Simulation summary

crystal  symmetry  case  method  remark  result
amorphous InGaZnO_x (In/Ga/Zn molar ratio 2/3/1)  -  Ga atom (bonded to 4 O; 3.52 Å from the defect) at an O vacancy holding two H (charge 0; as two H on metals; the missing O was bonded to 2 In and 1 Ga; nearest metals Ga at 1.8 Å, In at 2.1 Å, In at 2.5 Å, Ga at 3.0 Å and Zn at 3.0 Å)  HSE06 on r2SCAN geometries  such values missed their lab check; a learned potential made the glass  NQCC C_Q for Ga-71 11.8 MHz
C  Fd-3m  Ni on C's site, charge -2, spin 1, about C3v symmetry, nucleus: Ni with 4 C at 1.77 to 1.78 Å, part of the defect and with the most spin  HSE06  not checked against measurements  nickel-61 quadrupolar coupling constant CQ -78.3 MHz; quadrupole asymmetry parameter 0.00
sinoite (Si2N2O)  -  (N_O–C_N) defect complex, charge +1, spin 1/2, about C1 symmetry, nucleus: Si with 4 N at 1.69 to 1.87 Å, 1.87 Å from the atom with the most spin  DD-PBE0 on HSE06 geometries  the isotropic part lacks core polarization  isotropic part of the ²⁹Si hyperfine tensor 15.7 MHz; ²⁹Si dipolar hyperfine coupling T (A∥ = a_iso + 2T) -0.66 MHz
GaInZnO4  #160  Ag_Ga center, ordered structure, neutral charge state, defect concentration 1×10²⁰ cm⁻³  HSE06 (partly with r2SCAN force constants) + T-matrix and Boltzmann transport  the same calculation in r2SCAN missed its lab check; the real, disordered material conducts heat much less well  average rate of phonon scattering by defects at 0.5 THz from bond-stiffness changes alone 0.018 ns⁻¹; average rate of phonon scattering by defects at 1 THz from bond-stiffness changes alone 0.27 ns⁻¹; average rate of phonon scattering by defects at 1.5 THz from bond-stiffness changes alone 1.4 ns⁻¹; average rate of phonon scattering by defects at 2 THz from bond-stiffness changes alone 7.8 ns⁻¹; average rate of phonon scattering by defects at 3 THz from bond-stiffness changes alone 57 ns⁻¹; average rate of phonon scattering by defects at 4 THz from bond-stiffness changes alone 50 ns⁻¹
amorphous indium gallium zinc oxide (In:Ga:Zn = 2:2:1 in atomic ratio) with interstitial fluorine  -  per-site values, averaged  HSE06  a learned potential made the glass; not checked against measurements; a lower hop is often missed; one hop doesn't show how mobile it is  lowest barrier to a single site-to-site hop of F, q = -1 0.84 eV
a single Nb adatom at an A step (with a square microfacet) of Pd(111)  -  -  RPBE  the same calculation in r2SCAN+rVV10 missed its lab check on barriers; the adatom is metastable, as it's lower once it enters or rearranges the surface; the slab's magnetism may be an artefact  step-edge crossing barrier for a downward hop, referenced to the adatom at the upper edge 1.560 eV
reaction Mo(CH2CHCH2)Cp(CO)2* → Mo(CH2CHCH2)(CO)2* + (Cp)* on Mo(321) precovered with 1.8 (Cp) per nm²  -  supercell area of 1.67 nm²  RPBE//rev-vdW-DF2  the barrier may be far too high, as the path may not begin at the reactant's lowest pose; a lower path, on which other bonds change too, may exist; only an estimate, as no saddle converged  ETS relative to the gas-phase reactant 3.58 eV
gas-phase ligand exchange between SiH2(OCH3)2 and AlH3 to form SiH3OCH3 and AlH2(CH3O)  -  -  ωB97M-V//ωB97X-D3(BJ)  not checked against measurements; the saddle lies below the separated products  enthalpy of activation at 298 K (singlet pathway, from separated reactants) -49.9 kJ/mol
hydroxylated α-cristobalite SiO2(101) (single silanols, 4.9 OH/nm²)  -  band of the Hf-H stretch of HfH bonded to four O (one mode per cell) at the reacting site after the step O-Hf(OMe)3* → O-HfH(OMe)2* + H2C=O (earlier: Hf(OMe)4 monomer binds at O-H and loses OMe as MeOH), 1.6 nm² surface cell  PBEsol  such values missed their lab check in r2SCAN+rVV10; another conformer than in r2SCAN+rVV10; the product may have lower forms  harmonic vibrational frequency 1681 cm-1
Ga substituting for Si near the Si3N4/Al0.25Ga0.75N interfaces on both polar faces  -  1.9 Å into the amorphous Si3N4 from interface 1, the metal face, (0001), of Al0.25Ga0.75N against Si3N4, at a site bonded to 4 N, Fermi level at the VBM of Al0.25Ga0.75N, against α-Ga and Si  HSE06  one site in one model; the defect moves or rebonds away from this site; a hybrid's energy for a metal is a doubtful reference; not checked against measurements  formation energy of the 0 charge state 3.77 eV; formation energy of the -1 charge state 4.86 eV
2H-WSe2  #194  (H_i–O_Se) defect complex, 2H polytype, at the measured lattice, charge 0, C3v symmetry, local vibrational mode: the 3rd highest of 4  r2SCAN  a nearby empty level may soften the modes too much  harmonic frequency 438 cm-1; harmonic vibrational frequency (72-site supercell, single k-point) 440 cm-1; harmonic frequency with the defect's H replaced by D 426 cm-1; harmonic vibrational frequency with ¹⁸O substituted for ¹⁶O at the defect O atom 416 cm-1
ceria (CeO2)  Fm-3m  interstitial Ni  r2SCAN with HSE06 band edges  a lower state may be missing; less sure for a partly filled d or f shell; r2SCAN misplaces the host's 4f levels; the host's gap may be too narrow  (+2/+3) triple donor level above the valence band 0.87 eV; (+2/+3) triple donor level below the conduction band 2.76 eV; (+1/+2) double donor level above the valence band 2.14 eV; (+1/+2) double donor level below the conduction band 1.49 eV